DFT results

When Ta6S (#2) (DFT-r2SCAN optimised structure, a0 < c0 < b0) is calculated with r²SCAN + Boltzmann transport with a constant relaxation time (remark: this method missed its lab check on Hall coefficients for a constant mean free path; the mean Hall coefficient's sign depends on the scattering that is assumed), the 295 K ordinary Hall coeff. (low field, avg. over directions, − for electrons, + for holes) is -5.11 ×10⁻¹⁰ m³/C.
When O2* dissociation to 2 O* on Rh(111) pre-covered with 4.0 Cl atoms/nm² (lateral cell area: 1.01 nm²) is calculated with optB88-vdW//rev-vdW-DF2 (remark: not checked against measurements), the reaction energy at infinite separation of the adsorbed species is -2.21 eV.